We ran GW (G0W0@r2SCAN) on lanthanum borogermanate stillwellite (P3_1) and found that its calculated direct gap Eg^dir is 7.14 eV, its calculated band gap in the presence of spin-orbit coupling is 7.13 eV and its calculated lowest direct bandgap including spin-orbit interaction is 7.15 eV.
When Fe6Rh5Pt (P2/m) is calculated with r2SCAN, the platinum electric field gradient (Vzz) is -2.73 ×10²¹ V/m² and the asymmetry parameter η of the Pt EFG tensor is 0.74.